Computed values

With ωB97M-V//ωB97X-D3(BJ), we obtain for an intermediate of the gas-phase ligand exchange Cu(iPr-amd) + Al(CH3)2Cl → CuCl + Al(iPr-amd)(CH3)2 (singlet, with both the old and the new bonds; iPr-amd: N,N'-diisopropylacetamidinate) (remark: not checked against measurements) a ΔH(298 K) relative to separated reactants of -243.4 kJ mol⁻¹.
Calculations on an O dangling bond (backed by one Si) with added H near the interface of SiO2 on Si(001) (model 4) (3.1 Å into the amorphous SiO2 from interface 2) with HSE06 hybrid DFT (remark: one site in one model; a lower structure may be missing; this method missed its lab check) yield a binding energy (positive if bound) relative to interstitial H 4.5 Å into the amorphous SiO2 (Fermi level at the VBM of Si) of 2.82 eV, a binding energy (positive if bound) relative to interstitial H 4.5 Å into the amorphous SiO2 (Fermi level at mid-gap of Si) of 2.82 eV and a binding energy (positive if bound) relative to interstitial H 4.5 Å into the amorphous SiO2 (Fermi level at the CBM of Si) of 2.62 eV.
With r2SCAN+rVV10//rev-vdW-DF2, we obtain for the reaction Hdmpd* → dmpd* + H* on Ru(0001) (Hdmpd: 2,4-dimethyl-1,3-pentadiene, dmpd: 2,4-dimethylpentadienyl) (remark: not checked against measurements) an energy change of the surface reaction, each species adsorbed on its own of -0.64 eV.
Calculations on the etch step (*Si)(*SiF)SiF2 + HF(g) → (*SiF)SiF3 + *SiH (HF breaking the Si-Si back bond; once the site has reacted with 1 F2) on Si(110) surface with each topmost Si atom bonded to one F atom (1.25 nm² cell) with HSE06-D3(BJ)//r2SCAN+rVV10 (remark: r2SCAN+rVV10 missed its lab check on barriers) yield an energy barrier from the adsorbed reactants to the transition state of 1.34 eV, a barrier height relative to the separated reactants of 1.12 eV and a reverse activation barrier of 2.96 eV.
With LAK on r2SCAN geometries, we obtain for an O atom (bonded to 1 In and 2 Ga; 2.61 Å from the defect) at an O vacancy (charge 0; the missing O was bonded to 2 Ga and 1 Zn; nearest metals Ga at 1.4 Å, Ga at 1.4 Å, Zn at 2.1 Å, In at 3.1 Å and Zn at 3.2 Å) in amorphous In-Ga-Zn-O (In:Ga:Zn = 1:1:2) (remark: such values missed their lab check; a learned potential made the glass) a nuclear quadrupole coupling constant C_Q of ¹⁷O of 5.68 MHz.
Calculations on an O atom (bonded to 1 In, 1 Ga and 2 Zn; 3.18 Å from the defect) at an O vacancy holding two H (charge +2; as one H on metal and a hydroxyl; the missing O was bonded to 1 In, 2 Ga and 1 Zn; nearest metals Zn at 1.8 Å, In at 2.0 Å, Ga at 2.4 Å, Ga at 2.8 Å and Ga at 3.2 Å) in amorphous In-Ga-Zn-O (In:Ga:Zn = 1:2:1) with r2SCAN meta-GGA (remark: not checked against measurements; a learned potential made the glass; includes a lasting rearrangement of the glass; without the cell's charged background, about 0.2 eV higher per unit of positive charge; with the core hole its sign may differ) yield an initial-state O 1s binding energy relative to the average for oxygen in the defect-free film of -0.06 eV and an O 1s binding energy shift in the initial-state approximation, relative to the same atom without the defect of 0.21 eV.
With rev-vdW-DF2, we obtain for SiF<sub>2</sub>* -> SiF* + F* on PtSi(011) with Si termination, in the b < a < c setting (remark: not checked against measurements) an energy change of the surface reaction, each species adsorbed on its own of -0.28 eV.
With rev-vdW-DF2, we obtain for the reaction Al(N(CH3)2)(dmap)* → Al(N(CH3)2)* + dmap* on Al/Ni-terminated NiAl(110) (dmap: 1-dimethylamino-2-propoxide) (remark: a much lower path may exist; DFT didn't follow the whole path) an Al–N distance in the transition state, breaking bond of 3.27 Å, a rigid-slab imaginary frequency at the first-order saddle point, given as a positive number of 35 cm-1, a Bader charge on the adsorbate in the transition state (net) of -0.11 e and a ZPVE correction to the forward barrier height of -0.09 eV.
With LAK on r2SCAN geometries, we obtain for β-Ga<sub>2</sub>O<sub>3</sub>:Hf (C2/m) with [Hf] = 3.2×10²¹ cm⁻³ (8.33% of the Ga sites) (periodic array of neutral dopants, site beside 6 O, at the undoped r2SCAN lattice, no spin-orbit coupling) (remark: not checked against measurements) an electron–dopant coupling strength (RMS matrix element × cell volume, Δk = 0.87 Å⁻¹, 1.74 eV from the CB edge) of 17 eV Å³.
Calculations on the initial uptake of bis(ethylbenzene)molybdenum after the inhibitor ethanol (100 Pa; a layer with a one-molecule gap in each cell wherever it stays) on bare Mo(110) versus amorphous Si3N4 with 4.3 NH2 and 4.3 NH per nm² (precursor at 10 Pa) with transition-state theory on r2SCAN+rVV10 (no better than guessing on published processes) (remark: this method missed its lab check on sticking probabilities; first steps on ideal surfaces, not a film's selectivity; one patch of a glass that a learned potential made; the slab has a lower form; this approach missed its lab check on selectivity; uptake on Mo(110) is rough; uptake on Si3N4 is rough) yield a decadic logarithm of the uptake rate ratio r(Mo(110))/r(Si<sub>3</sub>N<sub>4</sub>) at 150 °C of 12.3, a decadic logarithm of the uptake rate ratio r(Mo(110))/r(Si<sub>3</sub>N<sub>4</sub>) at 250 °C of 10.1 and a decadic logarithm of the uptake rate ratio r(Mo(110))/r(Si<sub>3</sub>N<sub>4</sub>) at 350 °C of 8.6.
Calculations on tetrakis(ethylmethylamido)hafnium adsorbed on a full inhibitor layer of bis(dimethylamino)dimethylsilane (bound by SiMe2(NMe2)2 + H* → SiC4H12N* + C2H7N; 2.1 per nm²) on amorphous SiO2 with 4.1 OH per nm² (1.45 nm² cell) with transition-state theory on optB88-vdW//r2SCAN+rVV10 (remark: not checked against measurements; one patch of a glass that a learned potential made; the slab has a lower form; with estimated vibrations) yield a lg(k<sub>des</sub>/s⁻¹), molecular desorption, T = 150 °C of 8.3, a lg(k<sub>des</sub>/s⁻¹), molecular desorption, T = 250 °C of 10.7 and a lg(k<sub>des</sub>/s⁻¹), molecular desorption, T = 350 °C of 12.2.
Calculations on the gas-phase dissociative electron attachment e⁻ + SiHI2 → SiI2 + H⁻ with PBE0-D3(BJ)//ωB97X-D3(BJ) (remark: not checked against measurements) yield a thermochemical onset at 0 K of 1.57 eV.
With ωB97M-V with measured sublimation enthalpies, we obtain for the reaction Ni(acac)2(g) + 2 Al(CH3)3(g) → Ni(s) + 2 Al(acac)(CH3)2(g) + C2H2(g) + 2 H2(g) (acac: acetylacetonate) (remark: this method missed its lab check) a ΔH<sub>r</sub> at 298 K of -1.96 eV.
Calculations on an O atom (bonded to 2 In and 1 Zn; 3.50 Å from the defect) at an O vacancy (charge 0; the missing O was bonded to 1 In and 3 Zn; nearest metals Zn at 1.5 Å, Zn at 1.6 Å, In at 2.0 Å, Zn at 3.1 Å and Ga at 3.6 Å) in amorphous In-Ga-Zn-O (In:Ga:Zn = 2:1:2) with r2SCAN meta-GGA (remark: such values missed their lab check; a learned potential made the glass; the sign means little, as η is near 1) yield a nuclear quadrupole coupling constant C_Q of ¹⁷O of -6.00 MHz and an asymmetry parameter η of the electric field gradient tensor of 0.90.
Calculations on a-Al<sub>2</sub>O<sub>3</sub>/a-SiO<sub>2</sub> interface with a nearby oxygen vacancy (0.5 Å into the amorphous SiO2 from interface 1, at a site bonded to 1 Al + 1 Si) with HSE06 hybrid DFT (remark: one site in one model; shallow levels aren't counted) yield a most stable defect charge state with the Fermi energy at the amorphous Al<sub>2</sub>O<sub>3</sub> valence-band edge of 2 e and a stable charge state at the CBM of amorphous Al<sub>2</sub>O<sub>3</sub> of 0.00 e.
Calculations on the gas-phase reaction Sn(nBu)Cl3 → SnCl3 + nBu with PBE0-D3(BJ) yield a Sn-L bond length in the reactant (L = leaving ligand, bound through C) of 2.136 Å, a total WMBO to the leaving ligand of 0.84, a relaxed force constant of the bond that breaks of 204 N/m, a net Bader charge on the leaving group in the reactant of -0.18 e and a vertical bond dissociation energy, electronic energy only of 304 kJ mol⁻¹.